DFT results

PBEsol predicts that Cd5Be3S7Te (#8) (-1% uniaxial deformation along [010]) has a calculated direct band gap of 1.288 eV.